Simulation summary

At the mBEEF level, Cd2SrO3 (P-3m1) shows a formation energy of -1.8 eV/atom. According to vdW-DF3-opt1, MgZnZr2Rh2 (Imma) has a theoretical band gap of 0.0 eV. At the DFT (LDA) level, K2VI3F (Immm) shows a volume of 29 Å³/atom. According to DFT-PBEsol, Ag2InGaS4 (I-42m) (remark: without LO-TO splitting) has a highest zone-center phonon of 339 cm-1. At the PET-OMat-S (machine-learned potential) level, CaLaIrCu (P3m1) shows a formation energy of -0.4 eV/atom. According to DFT-PBEsol, AlPSe4 (I-4) has a long-wavelength refractive index (mean over directions) of 2.703. According to PET-OMAD-S (machine-learned potential), BeCd3S2Se2 (R3m) has a lowest optical phonon at the zone centre (negative if imaginary) of 29.75 cm⁻¹. At the DFT-PBEsol level, Nb2RuAl3 (R-3m) shows a resistivity times mean free path, ρλ (in the basal plane) of 11.05 10⁻¹⁶ Ω m², a resistivity times mean free path, ρλ (along c) of 13.35 10⁻¹⁶ Ω m², a Poisson's ratio (Hill average) of 0.279, a longitudinal speed of sound in a polycrystal of 6.709 km/s, a transverse speed of sound in a polycrystal of 3.713 km/s and an elastic Debye temperature of 496.0 K.